Calculated properties

PBE run on Hf4AuCu (C2/m, No. 12) finished: ΔHf = -0.30 eV per atom
PW91 run on orthorhombic NiGe, (010) facet, 6.9-Å-thick slab (remark: doubtful: it includes the strain energy of another functional's geometry) finished: γ_surf = 1.40 J/m^2